aqueous [HfCl3(H2O)4]⁺ (pentagonal bipyramidal, singlet) was studied in B3LYP-D4/C-PCM with 12 explicit outer waters, where its mean Hf–Cl bond distance equals 2.517 angstrom, its mean hafnium–oxygen distance for inner-sphere water ligands equals 2.201 angstrom, its number of solute–outer water hydrogen bonds with the solute as donor equals 7 and its number of hydrogen bonds accepted from outer-sphere water molecules equals 3.